α-cristobalite SiO2(101) with 4.9 F per nm², O atom (bonded to O and Si of the surface) of adsorbed atomic O, coverage 0.61 per nm² / r²SCAN ΔSCF on r²SCAN+rVV10 geometries (remark: its lab check passed, but had no case like this; a bond of the surface opens; less sure, as electrons probably drifted into a level that the hole pulls down) / binding energy E_b of the oxygen 1s level with respect to the vacuum level of the surface without adsorbates (calibrated to one measured line): 540.14 eV / O 1s binding energy shift relative to the substrate peak: 1.17 eV / ΔBE_final(O 1s) vs. substrate peak: -0.22 eV
hydroxylated α-Al2O3(0001), with 15.3 bridging OH per nm², surface O atom (bonded to H and 2 Al, and to Al of the adsorbate; donating 2 H bonds to O; 0.2 Å above the adsorbate-free surface's top heavy atom) beside the adsorbed product of the step O-H* + AlMe3 → O-AlMe2* + CH4, coverage 0.73 per nm² / PBEsol ΔSCF on r²SCAN+rVV10 geometries (remark: its lab check passed, but had no case like this; the product may have lower forms) / binding energy E_b of the oxygen 1s level with respect to the vacuum level of the surface without adsorbates (calibrated to one measured line): 536.06 eV / O 1s binding energy shift relative to the substrate peak: 1.72 eV